Simulation summary

gas-phase dissociative ionization e⁻ + GaMe2(OtBu) → GaMe2 + OtBu⁺ (rearranged) + 2 e⁻
functional: PBE0-D3(BJ)//ωB97X-D3(BJ)
remark: not checked against measurements
thermochemical threshold energy at 0 K: 9.84 eV

α-cristobalite SiO2(101) with 4.9 single silanols per nm², etch step (*O)3Si(OCH3) + H2O(g) → (*O)3Si(OH) + CH3OH(g) (H2O replacing OCH3), 1.63 nm² cell
functional: rev-vdW-DF2//r²SCAN+rVV10
remark: r2SCAN+rVV10 missed its lab check on barriers
activation barrier (from the adsorbed state): 1.54 eV
transition-state energy (relative to the separated reactants): 0.87 eV
reverse barrier (from the adsorbed products): 1.36 eV

SiHCl⁺ formation from gas-phase SiH$_{2}$Cl (e⁻ + SiH$_{2}$Cl → SiHCl⁺ + H + 2e⁻)
functional: PBE0-D3(BJ)//ωB97X-D3(BJ)
remark: not checked against measurements
thermochemical threshold energy at 0 K: 11.58 eV

m-hafnium oxide, N replacing O next to N replacing O, charge +3, spin 1/2, on the O site with 3 Hf at a mean 2.08 Å and the O site with 3 Hf at a mean 2.08 Å, about C1 symmetry, nucleus: Hf with 6 O at 2.03 to 2.23 Å and 1 N at 2.46 Å, 2.46 Å from the atom with the most spin
functional: r²SCAN on HSE06 geometries
net spin on the atom (in its Voronoi cell): 0.021 electrons

Ru (ruthenium) (space group P6$_{3}$/mmc, no. 194), (0001) I2 intrinsic stacking fault, biaxially compressed by 2% in the plane
functional: r²SCAN
remark: not checked against measurements
fault energy: 592 mJ/m²

rhombohedral perovskite lanthanum aluminate, diffusion of interstitial Cu, path: the lowest for long-range travel, charge +2
functional: r²SCAN
remark: rough, as the host's stress is far from linear; the supercell may bias an open shell's anisotropy; depends on the cell's size; a doubtful electronic state; it may have changed its form; not checked against measurements
migration barrier at +1% strain under uniaxial stress along [100] in the most favourable orientation: 1.902 eV

an O vacancy near the interface of orthorhombic Hf0.5Zr0.5O2(100) on amorphous SiO2, 5.0 Å into the amorphous SiO2 from interface 1, total charge 0, reaction: Si-Si + H2O → Si-OH + H-Si
functional: HISS
remark: one path at one site in one model; may include a change elsewhere in the stack; the start differs between HSE06 and r2SCAN; not checked against measurements
forward barrier: 1.57 eV

SiH2(NEt2)2 adsorbed on bare Si(100), with buckled dimers (p(2×2)), non-dissociative adsorption, θ = 0.42 nm⁻²
functional: HSE06-D3//r²SCAN+rVV10
remark: the same calculation in r2SCAN+rVV10 missed its lab check; partly dissociated, with a bond stretched by over 18%; at best metastable, as a reacted form is lower in r2SCAN+rVV10
adsorption energy (negative if bound): -2.90 eV

wurtzite zinc oxide (space group P6$_{3}$mc, no. 186), Nb replacing Zn, q = +3, defect density 1×10²⁰ cm⁻³, without phonon-carrier scattering
functional: HSE06 (partly with r²SCAN force constants) + T-matrix and Boltzmann transport
remark: the same calculation in r2SCAN missed its lab check on dopants that give free carriers; the defect's scattering is probably a little low; the change in the bonds probably reaches beyond the atoms calculated; the longest shear waves are probably too slow
mean phonon-defect scattering rate (0.5 THz): 0.21 ns⁻¹
mean phonon-defect scattering rate (1 THz): 2.2 ns⁻¹

non-crystalline InGaZnO$_{4}$, In atom (bonded to 6 O; 2.70 Å from the defect) at interstitial H (charge +1; as a hydroxyl; nearest metals In at 2.5 Å, In at 2.7 Å, Ga at 2.7 Å, Ga at 2.9 Å and In at 3.1 Å)
functional: r²SCAN
remark: not checked against measurements; a learned potential made the glass; without the cell's charged background, about 0.2 eV higher per unit of positive charge; with the core hole its sign may differ
initial-state In 1s binding-energy shift (relative to its element's mean in the defect-free film): 0.17 eV
initial-state In 1s binding-energy shift (relative to the same atom without the defect): 0.23 eV

Si–O bond cleavage in Si(OSiH$_{3}$)$_{2}$(OH)-OSiH$_{3}$ (a cluster model of SiO$_{2}$) by NH$_{2}$O⁻ in aqueous solution, 3 extra explicit H2O, [etchant] = 1 M, associative pathway
functional: LC-ωPBE-D3(BJ)/SMD//B3LYP-D4
remark: this method missed its lab check; B3LYP-D4 and ωB97M-V disagree, so the saddle may be misplaced; a lower path may exist
Gibbs energy barrier at 25 °C (largest rise from the reactants or any minimum reached first): 67.6 kJ/mol
log10 of the Eyring rate per bond in s⁻¹ (25 °C, 1 mol/L of etchant): 0.9

polar orthorhombic Hf$_{0.75}$Zr$_{0.25}$O$_{2}$ (space group 29) with cation-site Sr at 3.12% and compensating O vacancies on 1.56% of the O sublattice, zero stress, one Hf$_{23}$Zr$_{8}$SrO$_{63}$ special quasirandom structure (SQS)
functional: LDA
remark: not checked against measurements
mean optical permittivity: 5.19

Si in place of one Ti atom in the top plane of the Si/Ti-terminated C54-TiSi2(131) surface, crystal axes a, b, c in order of increasing length
functional: rev-vdW-DF2
remark: this method missed its lab check on pure metals
substitution energy (Si taken from solid Si, Ti returned to solid Ti): 1.33 eV
segregation energy (from the like site 4.6 Å deep, negative if this site is favored): -2.48 eV

Nb (niobium) (space group Im-3m, no. 229)
functional: r²SCAN
remark: not checked against measurements
bulk ballistic conductance per area at 300 K (along [1-21]): 1.86 ×10¹⁵ S/m²

H/GaN(10-10) (single adatom, bare surface)
functional: r²SCAN+rVV10
distance to the nearest N atom (at the easiest hop's saddle): 1.63 Å
height above the clean surface's outermost atom (at the easiest hop's saddle): 1.24 Å
Bader charge (at the easiest hop's saddle): -0.11 e
magnitude of its Hirshfeld spin moment (at the easiest hop's saddle): 0.16 μB

Mo(321) with adsorbed cyclo-CH$_{2}$CH$_{2}$CH$_{2}$CH$_{2}$CH$_{2}$CH$_{2}$
functional: r²SCAN+rVV10//rev-vdW-DF2
remark: the same calculation in rev-vdW-DF2 missed its lab check
adsorption energy (negative if bound): -0.85 eV
formation energy (against CH4(g) and H2(g)): 3.49 eV

V_O in a-In-Ga-Zn-O (In:Ga:Zn = 1:1:2), site-averaged
functional: HISS + transition-state theory with r²SCAN prefactors
remark: a learned potential made the glass; not checked against measurements
log10 of the lowest-barrier hop's rate per second (charge +2, the vacancy moves, at 100 °C): 3.1
log10 of the lowest-barrier hop's rate per second (charge +2, the vacancy moves, at 250 °C): 6.0
log10 of the lowest-barrier hop's rate per second (charge +2, the vacancy moves, at 400 °C): 7.6

the aqueous cleavage of the Ga-P bond of Ga(OH)2(H2O)-PH2 (a cluster model of GaP) by OH⁻, 4 further explicit waters, etchant at 1 mol/L, an alternative to the lowest path found, hydrolysis
functional: LC-ωPBE-D3(BJ)/SMD//B3LYP-D4
remark: this method missed its lab check; the metal has fewer neighbors than in many solids, so may react far more easily than its film; the metal may hold too few waters; ωB97M-V's barriers on metals are below measured ones
Gibbs energy barrier at 25 °C (largest rise from the reactants or any minimum reached first): 89.4 kJ/mol

4H-silicon carbide (space group P6$_{3}$mc, no. 186), Si vacancy, 4H polytype, charge -2, spin 1, on the quasi-cubic site of Si, about Cs symmetry, nucleus: C with 3 Si at 1.82 Å, 3.37 Å from the atom with the most spin, mean of 2 alike
functional: DD-PBE0 on HSE06 geometries
remark: not fully relaxed
isotropic ¹³C hyperfine coupling a: 43.2 MHz
axial ¹³C hyperfine coupling b (A∥ = a + 2b): 21.7 MHz
net spin on the atom (in its Voronoi cell): 0.491 electrons

gas-phase reaction Ta(OEt)5 → Ta(OH)(OEt)4 + C2H4
functional: PBE0-D3(BJ)
remark: not checked against measurements
activation enthalpy at 298 K (one step): 254.2 kJ/mol
activation entropy at 298 K and 1 bar (one step): 1 J/(mol K)

aqueous cleavage of the Ga-O bond of Ga(OH)2(H2O)-OIn(OH)2(H2O) (a cluster model of an oxide of In, Ga, Zn or Sn, such as IGZO or ITO) by HF2⁻, 3 additional explicit H₂O, etchant at 1 mol L⁻¹, path starting with binding of the new group at the metal center
functional: ωB97M-V/C-PCM//B3LYP-D4
remark: this method missed its lab check; rough, as its top isn't a saddle; the metal has fewer neighbors than in many solids, so may react far more easily than its film; the metal may hold too few waters; ωB97M-V's barriers on metals are below measured ones; forms with a further bridge, which can be much lower, were left out
Gibbs energy barrier at 25 °C (largest rise from the reactants or any minimum reached first): 12.5 kJ/mol
log10 of the Eyring rate per bond in s⁻¹ (25 °C, 1 mol/L of etchant): 10.6

gaseous TaCl5(PH3)⁺, doublet, in loosely held pieces, cation of: pentachloro(phosphine)tantalum
functional: ωB97X-D3(BJ)
remark: DFT may falsely share the charge between the ion's pieces
Hirshfeld charge on the Ta atom: 0.64 e
least positive Hirshfeld charge on one Cl atom: -0.07 e
most positive Hirshfeld charge on one Cl atom: -0.01 e
Hirshfeld spin population on the Ta atom: 0.02
lowest Hirshfeld spin population on one Cl atom: 0.01
highest Hirshfeld spin population on one Cl atom: 0.27

β-Si$_{3}$N$_{4}$(0001) functionalized with NH$_{2}$ at 6.0/nm² and NH at 6.0/nm², band of the skeletal bend at Mo bonded to five C and N (mixed with the skeletal bend at C bonded to Mo and O; 2 modes per cell) at the reacting site after the step Mo(CO)6 → Mo(CO)5* + CO, simulation cell of 1.5 nm²
functional: GGA-PBEsol
remark: such values missed their lab check in r2SCAN+rVV10; the product may have lower forms
harmonic wavenumber (intensity-weighted mean): 637 cm-1

Cu (space group Fm-3m), free-standing 1.86 nm thick (111) film, 9 atomic layers, with 9 N atoms/nm² adsorbed in an ordered layer on the top face
functional: RPBE on rescaled r²SCAN geometries
density of states at the Fermi level (per atom of the conductor): 0.354 states/(eV atom)